First-principles data

compound; symmetry; case; method; remark; result
aluminum arsenide (AlAs); F-43m; In on Al's site at the Al core of the 90° Shockley partial, Burgers vector 1/6⟨112⟩, line along ⟨110⟩, glide plane (111), core structure: glide set, with the double-period reconstruction, one defect per 16.1 Å of line; r2SCAN; -; "distance from In to its nearest atom (at the core, charge 0) 2.64 Å; Löwdin charge of In (at the core, charge 0) 0.13 e; distance of its best site from the core's centre (charge 0) 3.0 Å; excess Voronoi volume of its best site in the clean core (charge 0) 5.0 %"
an extra In atom in amorphous CaMgSi2O6; -; charge +1, mean over cells' lowest sites; r2SCAN; "this method missed its lab check; a learned potential made the glass"; distance from In to its nearest atom 2.34 Å